Calculated properties

[r2SCAN] Bi1 Cu1 Fe2 Pb1 S6 (space group No. 8): ρ = 5.46 g/cc, E_compound − E_competing phases = 38 meV atom⁻¹, cohesive energy = 3.78 eV/atom
[r2SCAN] intermetallic Mn3Pd4Pb (space group No. 123): ρ = 10.36 g/cc, E_compound − E_competing phases = 82 meV atom⁻¹, cohesive energy = 4.01 eV/atom, Fermi-level density of states = 0.32 per eV per atom